First-principles data

At the r2SCAN+rVV10 level, CuRuO4 [Pnc2] shows a cell volume per atom of 10 Å³/atom.

According to DFT-r2SCAN, Co₄Cd [I4/m, #87] has a shear modulus G of 66 GPa and an E-modulus of 173 GPa.